DFT results

Crystal; Space group; Case; Functional; Result; experimental value
zinc telluride; P6422, hexagonal; -1.2% biaxial strain in the (11-20) plane; DD-r2SCANH; computed smallest direct gap 1.367 eV; unstrained ZnTe (cubic, F-43m): band gap 2.25 eV (300 K)
TiNiSi4; P4/mmm, tetragonal; -1.6% biaxial strain in the (100) plane; WC; density of states within about 0.2 eV of the Fermi level 0.359 states/eV per atom; -
MgGa2Te4; I-4; -; PET-OMat-S (machine-learned potential); volume 33 Å³ per atom; -
ordered Cs0.5Na0.5TaO3; Fm-3m, cubic; -; DFT-r2SCAN; electron effective mass 0.42 electron masses; -
As2SSe2; R-3m, rhombohedral; +3% biaxial strain in the (0001) plane; DFT (LDA); volume 21 Å³ per atom; -
Ba2Cd3AgGe4; C222, orthorhombic; -; DFT-PBEsol; bulk modulus 57 GPa; -
CoSnCl6; R-3, rhombohedral; -; DFT-r2SCAN; "elastic constant C44 28.08 GPa; highest zone-centre vibration of the computed cell 302.7 cm⁻¹; largest spin moment on one atom 2.632 μB; Poisson's ratio (Hill average) 0.220; longitudinal speed of sound in a polycrystal 4.219 km/s; transverse speed of sound in a polycrystal 2.527 km/s"; -
InAl2N3; I-4m2; at 20 GPa; DFT-r2SCAN; volume 11 Å³ per atom; -
CoCu5; P4/mmm, tetragonal; on the lattice of CoPt5; PBEsol+SOC; magnetic moment 0.3 μB per atom; -
GaBP2; Cm, monoclinic; -; DFT-PBEsol; bulk modulus 119 GPa; -
Sc2PbTiO6; R3, rhombohedral; -; MACE-MPA-0 (machine-learned potential); formation energy -3.0 eV per atom; -
MoSeTe; P-3m1, trigonal; -; rVV10; lowest optical phonon at the zone centre (negative if imaginary) 19.20 cm⁻¹; -
Cu2Al3; P-3m1; -; DFT-HSE06; density of states within about 0.2 eV of the Fermi level 0.201 states/eV per atom; -
CsKAuBi; Ama2; -; PET-OMAD-S (machine-learned potential); volume 38 Å³ per atom; -
magnesium oxide; P42/mnm, tetragonal; -0.5% uniaxial strain along [110]; PET-OMAD-S (machine-learned potential); "energy relative to the unstrained cell 0.129 meV/atom; uniaxial stress, positive in tension -0.634 GPa"; -
In7P2As2Sb3; R3m; -; PET-OMat-S (machine-learned potential); formation energy -0.1 eV per atom; -